1. Ti6AlSnC2 [Fm-3m, No. 225]: HSE K_0 170 GPa
2. CdNb2O6 [C2/m]: r²SCAN K_0 116 GPa
3. KNa3Cu4S4 [C2/m, No. 12]: PET-MAD-S 1.6+D3(BJ) (machine-learned potential) K_0 51 GPa
4. Al2TeSe4 [I4/m, No. 87]: GGA-PBEsol K_0 24 GPa
5. MnAg3Pt5 [Imm2, No. 44]: PET-OMat-S (machine-learned potential) K_0 154 GPa
6. LaU3As4 [Pm-3m, No. 221]: GGA-PBEsol K_0 91 GPa
7. IrRhAl4 [C2/m, No. 12]: MACE-MPA-0 (machine-learned potential) K_0 175 GPa
8. Li2TlCl3 [P-4m2, No. 115]: GGA-PBEsol K_0 27 GPa
9. MgLi2SiSTe3 [Cm, No. 8]: PET-OMAD-S+D3(BJ) (machine-learned potential) K_0 36 GPa
10. Ba2SrLu2O5Te [I4/mmm, No. 139]: MACE-MPA-0 (machine-learned potential) K_0 69 GPa
11. YWN2 [Pnma, No. 62]: GGA-PBEsol K_0 255 GPa
12. Zr2TaNbNi4Ge8 [I4mm, No. 107]: GGA-PBEsol K_0 152 GPa
13. CsZnAgS2 [Cmme, No. 67]: MACE-MPA-0+D3(BJ) (machine-learned potential) K_0 25 GPa
14. Ti4N [Pm-3m, No. 221]: GGA-PBEsol K_0 171 GPa
15. Pd6ZnIn5 [C2/m]: MACE-MPA-0 (machine-learned potential) K_0 109 GPa
16. Ba3ScO [Pm-3m, No. 221]: vdW-DF K_0 31 GPa
17. HfZrMo2O10 [P-1]: GGA-PBEsol (remark: doubtful: it relaxed to a cell whose proportions differ from the given one's by over 8%) K_0 38 GPa
18. Zr4Mo4Si3Ge [Pm, No. 6]: GGA-PBEsol K_0 189 GPa
19. BeZn3S4 [P-43m]: GGA-PBEsol K_0 83 GPa
20. Nb3W2Mo2 [R-3m, No. 166]: GGA-PBEsol K_0 252 GPa
21. HfZrAsP [P-6m2, No. 187]: PET-OMat-S (machine-learned potential) K_0 133 GPa
22. Lu6Al2N [Fm-3m, No. 225]: PET-OMAD-S (machine-learned potential) K_0 72 GPa
23. LiTaO2 [P63/mmc, No. 194]: SevenNet-0 (machine-learned potential) K_0 163 GPa
24. FeSi-type PtAl: r²SCAN K_0 204 GPa